First-principles data

Calculations on orthorhombic ordered In0.25Al0.75As0.75P0.25 in Amm2 with B3LYP yield a calculated minimum direct band gap of 2.494 eV.
With r²SCAN+D3(BJ), we obtain for trigonal Ti2SnSe6 in P-31m a N(E) within ~0.2 eV of E_F of 0.209 states/eV per atom, an isotropic shear modulus μ (Hill approximation) of 19.61 GPa, an E_Hill of 49.80 GPa, a C11 of 102.8 GPa, a C12 of 35.71 GPa and a C13 of 17.52 GPa.
Calculations on tetragonal TiMnS8 in P422 with MACE-MPA-0 (machine-learned potential) yield an average volume per atom of 18.6 A^3/atom.
Calculations on Mg2VO3 in Immm (-1% uniaxial strain along [010]) with HSE yield a largest single-site spin moment (m_max) of 2.581 Bohr magnetons, an E(ε) − E(0) of 1.048 meV/atom and a uniaxial stress σ (positive in tension) of -3.386 GPa.
With PET-OMat-S (machine-learned potential), we obtain for Ca3Ag2Al in P4/mmm an isotropic shear modulus μ (Hill approximation) of 18.66 GPa, an E_Hill of 47.87 GPa, a C11 of 52.91 GPa, a C12 of 25.64 GPa, a C13 of 30.05 GPa and a C33 of 54.10 GPa.
Calculations on cubic CaMgYTaO6 in F-43m with rMS-RPBEl yield an average volume per atom of 12.3 A^3/atom.
With HSE, we obtain for hexagonal SrAg4Zn in P-6m2 an average volume per atom of 21.8 A^3/atom.
With HSE, we obtain for tetragonal Li2MnCl4 in I-4 (120° spiral spin structure) a calculated energy band gap of 6.01 eV.